1. LiAc2TaS6 in R-3: r²SCAN highest Ta NQR frequency 72.4 MHz, zz component of the S electric-field-gradient tensor in its principal axis system 2.39 ×10²¹ V/m², EFG asymmetry parameter η at the S site 0.72, unsigned quadrupole coupling constant (QCC) of S 4.02 MHz, highest S NQR frequency 2.18 MHz
2. Mg3NiAl3Ge2 in P-62m: r²SCAN bulk modulus B 83 GPa
3. V2H (divanadium hydride) in C2/m: r²SCAN zz component of the V electric-field-gradient tensor in its principal axis system 0.38 ×10²¹ V/m², EFG asymmetry parameter η at the V site 0.12, unsigned quadrupole coupling constant (QCC) of V 0.482 MHz, highest V NQR frequency 0.103 MHz, zz component of the H electric-field-gradient tensor in its principal axis system 1.22 ×10²¹ V/m², EFG asymmetry parameter η at the H site 0.01
4. CuHf2S4 in Fd-3m: r²SCAN atomic volume 19.6 A^3/atom